* rhombohedral RuLaSrBaO6 (R3, rhombohedral): DFT (LDA) (remark: not the ground state) volume per atom 14.6 Å^3/atom
* tetragonal LiY3Mg2 (P4/mmm, tetragonal): MACE-MPA-0 (machine-learned potential) (remark: without LO-TO splitting) highest phonon wavenumber at q = 0 (without LO–TO splitting) 271 cm^-1
* rhombohedral Sb (R-3m), +2.25% shear strain between [1-100] and [0001]: PET-OMAD-S (machine-learned potential) lowest zone-centre optic mode frequency (negative when imaginary) 86.35 cm^-1
* orthorhombic MoMnTi (Imma, orthorhombic): PET-OMat-S (machine-learned potential) (remark: without LO-TO splitting) highest phonon wavenumber at q = 0 (without LO–TO splitting) 363 cm^-1
* monoclinic ZnSrP (C2/m, monoclinic): r2SCAN+SOC volume per atom 23.6 Å^3/atom
* Ga4P3Sb (Amm2): hybrid DFT (HSE06) computed lowest direct bandgap 0.906 eV
* tetragonal Ag2CdSc (P4mm, tetragonal): SevenNet-0 (machine-learned potential) (remark: doubtful: it relaxed to a cell whose proportions differ from the given one's by over 8%) lowest zone-centre optic mode frequency (negative when imaginary) 86.33 cm^-1
* rhombohedral ZrYP2 (R-3m, rhombohedral): DFT (r2SCAN) a-axis length 3.851 Å, c 19.09 Å, calculated density 4.919 g/cm^3, average nearest-neighbor distance 2.707 Å
* tetragonal CoYSi (P4/nmm, tetragonal): DFT (r2SCAN) a-axis length 3.899 Å, c 6.844 Å, calculated density 5.616 g/cm^3, average nearest-neighbor distance 2.513 Å, average bond length from Si to its 4 closest atoms 2.313 Å
* BaSrTe2 (P4/mmm): hybrid DFT (HSE06) computed band gap 2.40 eV
* tetragonal Ga2IrRu (P4/mmm, tetragonal): DFT-PBEsol Debye temperature from elastic constants 389.8 K
* CdSnSb2 (I-42d): DFT-PBEsol lowest zone-centre optic mode frequency (negative when imaginary) 31.28 cm^-1